hybrid DFT (HSE06) predicts that the beryllium–germanium complex (BeGa–GeGa) in beta-Ga2O3 in No. 12 (most stable configuration of each charge state) (remark: the supercell may bias an open shell's anisotropy; not checked against measurements) has a transition level above the valence band top at a hydrostatic volume change of -1.5% (+1/0) of 0.836 eV, a transition level above the valence band top at a hydrostatic volume change of +1.5% (+1/0) of 0.877 eV, a transition level above the valence band top at -2% biaxial strain in the (001) plane (+1/0) of 0.900 eV, a transition level above the valence band top at +2% biaxial strain in the (001) plane (+1/0) of 0.723 eV, a transition level above the valence band top at -1% strain under uniaxial stress along [100] (+1/0) of 0.869 eV and a transition level above the valence band top at +1% strain under uniaxial stress along [100] (+1/0) of 0.841 eV. RPBE predicts that diffusion of chlorine along the Σ3 (112)[1-10] symmetrical tilt grain boundary in face-centered cubic copper (remark: the same calculation in r2SCAN missed its lab check; may depend on the cell's width) has a migration barrier of the pair of substitutional Cl and a vacancy on Cu sites (along [1-10]) of 0.70 eV. DFT (r2SCAN) predicts that Pt on Ga's site in zinc-blende GaP in F-43m (in its lowest form at each charge) (remark: the spin is unsure; not checked against measurements) has a relaxation volume (charge -1, Fermi level at the valence band top) of -2.9 Å³, a relaxation volume (charge -1, Fermi level at the conduction band bottom) of 0.1 Å³, a slope of the formation energy with tensile biaxial strain in the (001) plane (charge -1, Fermi level at the valence band top, minimum over orientations) of -132 meV/%, a slope of the formation energy with tensile biaxial strain in the (001) plane (charge -1, Fermi level at the valence band top, maximum over orientations) of 94 meV/%, a slope of the formation energy with tensile strain under uniaxial stress along [110] (charge -1, Fermi level at the valence band top, minimum over orientations) of -65 meV/% and a slope of the formation energy with tensile strain under uniaxial stress along [110] (charge -1, Fermi level at the valence band top, maximum over orientations) of 46 meV/%. DFT (r2SCAN) predicts that the germanium–nitrogen complex (GeLa–NO) in A-type La2O3 (charge 0, at a 4-fold site of O, C1 but nearly Cs symmetry, local vibrational mode: the highest of 2 found about its light atoms, mainly a stretch of Ge-N) (remark: its lab check passed, but had no case like this) has an isotope shift of the harmonic wavenumber (¹⁵N in place of ¹⁴N at the defect's N) of -22.0 cm-1. RPBE on r2SCAN geometries gives Zr impurity in VN in No. 187 (rich limits from the elemental reference phases or the onset of spontaneous vacancy formation, neglecting secondary compound phases) (remark: the same calculation in r2SCAN missed its lab check; this route is in doubt) an equilibrium activation energy of diffusion by V vacancies, from its most stable site (V-rich) of 5.81 eV and an equilibrium activation energy of diffusion by V vacancies, from its most stable site (N-rich) of 3.87 eV. r2SCAN + Kubo-Greenwood on PBEsol geometries predicts that La randomly substituted for Si in LaSi2 in No. 141 (6.2 defects per 100 lattice sites, i.e. 9% of the Si sublattice, static lattice, directionally averaged) (remark: from only two cells; the lattice partly rebuilt itself on relaxing; a cell changed shape, which a film might not allow) has a residual resistivity of 108 μΩ cm and a residual resistivity per defect concentration of 17 μΩ cm per % of sites. RPBE//rev-vdW-DF2 predicts that F loss from Al(CH3)3F* to give Al(CH3)3* and F* on the Al-terminated (110) facet of Al3Ta already carrying 8.6 C adatoms per nm² (in-plane cell area 1.4 nm²) (remark: the layer has a lower arrangement that the search missed; the surface itself rearranges; counts from the reactant's rearranged layer; may include a further rebuilding of the surface; the clean surface's value is doubtful; further bonds break past the saddle) has an energy of the transition state less that on the clean surface, both relative to the gas of -0.65 eV. rev-vdW-DF2 gives an ordered monolayer of the phosphonic acid C10H6F17O3P (R-PO(OH)2 → RPO3H* + ½ H2, R = 1H,1H,2H,2H-perfluorodecyl) on clean platinum (111) surface (3 × 10¹⁴ molecules/cm², 1 per cell) (remark: this kind of calculation missed its lab check; such changes were mostly too negative) a change in work function on coating of -0.15 eV. DFT (r2SCAN) gives an extra Sn atom in amorphous SiBCN with 8% H (charge +2, mean over cells' lowest sites) (remark: this method missed its lab check; the glass is a bond-switching model; the guest binds to a flaw of the glass in some cells) a distance from Sn to its nearest atom of 2.20 Å. DFT (r2SCAN) predicts that an O atom (bonded to 2 In and 1 Zn; 3.01 Å from the defect) at interstitial H (charge -1; as H on metal; nearest metals Zn at 1.6 Å, In at 2.1 Å, In at 2.6 Å, In at 3.0 Å and In at 3.4 Å) in a-In–Ga–Zn–O with cation ratio In:Ga:Zn = 2:1:2 (remark: such values missed their lab check; a learned potential made the glass; usually not the lowest form at this charge) has a quadrupole coupling C_Q of ¹⁷O of 4.32 MHz and a field-gradient asymmetry η of 0.84. DFT-PBEsol predicts that Fe in No. 229 (pure shear stress on the (123) plane in the [-1-11] direction) has a magnetic moment (per 1-atom cell, at 17.5% shear strain) of 2.18 μB, a magnetic moment (per 1-atom cell, at 18.7% shear strain) of 2.18 μB, a magnetic moment (per 1-atom cell, at 21% shear strain) of 2.19 μB and a magnetic moment (per 1-atom cell, at 24.5% shear strain) of 2.21 μB. DFT (r2SCAN) gives the nitrogen dangling bond (two silicon neighbors) with added hydrogen close to the interface between Si3N4 and (001) silicon (in the amorphous Si3N4, 3.3 Å away from interface 2) (remark: one site in one model; this method missed its lab check) a N-H bond length (charge state 0) of 1.016 Å, a harmonic N-H stretch wavenumber (charge state 0) of 3421 cm-1, an anharmonic N-H stretch wavenumber (charge state 0) of 3223 cm-1, a harmonic N-D stretch wavenumber (charge state 0) of 2499 cm-1 and an anharmonic N-D stretch wavenumber (charge state 0) of 2394 cm-1. hybrid DFT (HSE06) predicts that Sr on Al's site in α-AlF3 in R-3c (remark: this charge state isn't settled) has a distance from the Sr atom to its nearest neighbour, F (charge +2) of 2.16 Å, a displacement of the Sr atom from the lattice site (charge +2) of 0.94 Å, a distance from the Sr atom to its nearest neighbour, F (charge +1) of 2.24 Å, a displacement of the Sr atom from the lattice site (charge +1) of 0.86 Å, a distance from the Sr atom to its nearest neighbour, F (charge 0) of 2.22 Å and a displacement of the Sr atom from the lattice site (charge 0) of 0.22 Å. LAK on r2SCAN geometries predicts that a Ga atom (bonded to 4 O at 1.82 to 1.91 Å) (the lower in coupling of 2 such) in amorphous ternary oxide containing gallium and zinc in a mole ratio of 2 to 1 (defect-free, melt-quenched sample 8) (remark: such values missed their lab check; a learned potential made the glass) has a quadrupole coupling C_Q of ⁷¹Ga of 15.3 MHz. PBEsol on r2SCAN geometries predicts that the B primary knock-on atom (PKA) in BN in No. 216 (PKA coordinated by 4 N, 184-atom supercell, 0 K, recoil direction [-1 0.15 0.55], 46° from the direction to a bonded neighbor, impact parameter 0.7 Å with the N atom 2.9 Å ahead, single trajectory, PKA energy 97.2 eV) (remark: not checked against measurements) has a potential energy over the perfect crystal's (at the trajectory's highest frame) of 77.11 eV. r2SCAN ΔSCF gives the nearest metal to an H on metal at interstitial H (charge -1) in amorphous ternary oxide containing gallium and zinc in a mole ratio of 1 to 5 (remark: not checked against measurements; a learned potential made the glass; some sites include a lasting rearrangement of the glass; most sites probably have a lower form) a scatter (1σ) of the core-level Zn 2p binding-energy shift (over 26 sites where that is Zn) of 0.25 eV. LAK on r2SCAN+rVV10 geometries gives WS2 (2H polytype, P63/mmc) containing 7.7×10²⁰ Sb atoms per cm³ on 2.08% of its S lattice sites (layered bulk, neutral dopants in a periodic supercell, undoped r2SCAN+rVV10 lattice parameters, without SOC) (remark: not checked against measurements) a shift on doping of the lowest level into which the conduction band edge splits of -0.003 eV, a spectral weight of the lowest level into which the conduction band edge splits of 86 %, a shift on doping of the second-lowest level into which the conduction band edge splits of 0.110 eV and a spectral weight of the second-lowest level into which the conduction band edge splits of 10 %. ωB97M-V/C-PCM//B3LYP-D4 predicts that the oxidative attack of H2O2 on the Si–Si bond of SiF3–SiH2SiH3 (a cluster representing silicon) in water (stepwise oxidation mechanism, 3 additional explicit waters, etchant concentration 1 mol/L) (remark: this method missed its lab check) has a Gibbs energy barrier at 25 °C (largest rise from the reactants or any minimum reached first) of 68.8 kJ/mol and a log10 of the Eyring rate per bond in s⁻¹ (25 °C, 1 mol/L of etchant) of 0.7. DFT (r2SCAN) predicts that Ag interstitial in a-La2Si2O7 (total charge +1, E_F halfway between the band edges, sample mean over cells with the metal at each cell's lowest-energy site) (remark: not checked against measurements; a learned potential made the glass; the glass settled further in some cells) has a solution energy (against bulk Ag) of 1.08 eV and a solution energy (against a free Ag atom) of -1.79 eV. HSE06//r2SCAN+rVV10 gives the removal of one surface atom as H2O(g) on HBr-treated Al2O3(1-102) (alpha phase, bare before treatment, 4.1 molecules adsorbed per nm²) (surface area of 1.22 nm² per cell) (remark: not checked against measurements; an upper bound) a removal energy (at the easiest site found, with any ligands taken from the surface) of 2.95 eV. DFT (r2SCAN) predicts that a Si vacancy with added 2 H near the interface of Si2N2O on Si(001) (3.5 Å into the Si from interface 1) (remark: one site in one model; a nearby site is lower; a lower state of another sort isn't counted; a broken-symmetry spin state; includes a wider rearrangement of the stack; not checked against measurements) has a binding energy (positive if bound) relative to 2 free H atoms (Fermi level at the CBM of Si) of 6.69 eV. HISS predicts that a tungsten dopant on a germanium site (WGe) in rutile GeO2 (net spin moment: 0 μB for charge +2, 1 μB for charge +1) (remark: such values missed their lab check) has an emission width at 0 K (electron capture at charge +2) of 0.62 eV and an emission width at 0 K (hole capture at charge +1) of 0.60 eV. B2GP-PLYP-D3(BJ)//ωB97X-D3(BJ) gives the gas-phase dissociative ionization e⁻ + PdCl2(cod) → PdCl(cod)⁺ + Cl + 2 e⁻ (cod: 1,5-cyclooctadiene) (remark: not checked against measurements) a thermochemical threshold energy at 0 K of 9.91 eV. LDA + Kubo-Greenwood on PBEsol geometries predicts that S randomly substituted for Ru in Ru in No. 194 (c = 3.1/100 per lattice site, no phonons, direction-averaged) has a residual resistivity of 27.0 μΩ cm and a residual resistivity per defect concentration of 8.6 μΩ cm per % of sites. DFT (r2SCAN) predicts that the hydrogen–hydrogen complex (H_i–H_i) in zincblende InP (charge 0, D2d symmetry, local vibrational mode: the 2nd highest of 3, mainly a rattling of the whole H2 molecule, 2-fold degenerate) has an isotope shift of the harmonic wavenumber (D in place of H at both of the defect's H) of -199.5 cm-1 and a harmonic H/D wavenumber ratio (D in place of H at both of the defect's H) of 1.403. DD-PBE0 on HSE06 geometries predicts that O on As's site next to Te on As's site in zinc-blende GaAs in F-43m (charge +1, spin 1/2, about C1 symmetry, nucleus: Ga with 1 O at 1.97 Å, 2 As at 2.44 to 2.48 Å and 1 Te at 2.74 Å, 3.84 Å from the atom with the most spin) (remark: this charge is never the stable one) has a net spin on the atom (in its Voronoi cell) of 0.037 electrons. hybrid DFT (HSE06) gives the bismuth–vacancy pair (E center) (BiSi–VSi) in diamond cubic Si in No. 227 (charge -1, spin 1, about C3v symmetry, nucleus: Si with 4 Si at 2.36 Å, 3.91 Å from the atom with the most spin, mean of 3 alike) (remark: the isotropic part lacks core polarization) an isotropic ²⁹Si hyperfine coupling a of -8.57 MHz and an axial ²⁹Si hyperfine coupling b (A∥ = a + 2b) of -1.44 MHz. hybrid DFT (HSE06) gives Zn on In's site beside a vacancy of Se in free-standing monolayer InSe (remark: not checked against measurements) a binding energy (positive if they attract) (between neutral defects) of 0.51 eV. transition-state theory with Eckart tunneling on r2SCAN-D4//ωB97X-D3(BJ) gives the gas-phase protolysis Si(OCH3)4 + N2H4 → Si(NHNH2)(OCH3)3 + CH3OH (remark: the same calculation in ωB97M-V missed its lab check on rates) a log10 of the rate constant in cm³ molecule⁻¹ s⁻¹ (100 °C, high-pressure limit) of -28.6, a log10 of the rate constant in cm³ molecule⁻¹ s⁻¹ (200 °C, high-pressure limit) of -25.7, a log10 of the rate constant in cm³ molecule⁻¹ s⁻¹ (300 °C, high-pressure limit) of -23.8 and a log10 of the rate constant in cm³ molecule⁻¹ s⁻¹ (400 °C, high-pressure limit) of -22.3. DFT (r2SCAN) gives an O atom (bonded to 1 In, 1 Ga and 2 Zn; 3.75 Å from the defect) at an O vacancy with one H 2.6 Å away (charge -1; as H on metal; the missing O was bonded to 1 Ga and 3 Zn; the metals nearest to the vacant site are Ga at 1.5 Å, Zn at 1.7 Å, Zn at 1.8 Å, Zn at 3.0 Å and Ga at 3.3 Å) in amorphous In-Ga-Zn oxide (In:Ga:Zn = 1:3:2) (remark: not checked against measurements; a learned potential made the glass; metals trap two of the electrons, and in HSE06 such forms are almost never as stable as charge +1; without the cell's charged background, about 0.2 eV higher per unit of positive charge; with the core hole its sign may differ) an initial-state O 1s binding-energy shift (relative to its element's mean in the defect-free film) of 0.14 eV and an initial-state O 1s binding-energy shift (relative to the same atom without the defect) of 0.09 eV. r2SCAN+rVV10 gives a C atom (in C2H5; bonded to 3 H and C) of the adsorbed product of the step ZnEt2 → ZnEt* + Et* on bare Pd(111) (coverage 0.95 per nm²) (remark: the product may have lower forms) a bond length C-H of 1.10 Å, a bond length C-C of 1.51 Å and a height above the adsorbate-free surface's top heavy atom of 2.8 Å. r2SCAN on r2SCAN+rVV10 geometries predicts that a W atom (in C8H18N2W; bonded to 2 N, and to 2 O of the surface) of the adsorbed product of the step O-H* + O-W(NtBu)2(NMe2)* → (O)2W(NtBu)2* + HNMe2 (earlier: W(NtBu)2(NMe2)2 binds at O-H and loses NMe2 as HNMe2) on am-InGaZnO4 with a surface OH concentration of 6.9 per nm² (adsorbed at a surface density of 0.86 × 10¹⁴ per cm²) (remark: one small patch, and a learned potential made the glass; the surface is metastable, as it has a lower form; the product may have lower forms) has a Bader charge of W (ground state) of 2.59 e, a Bader charge of W (with the core hole, counting its charge) of 2.38 e and an adsorbate's gain of Bader electrons with the core hole (which overstates the charge transfer) of 0.53.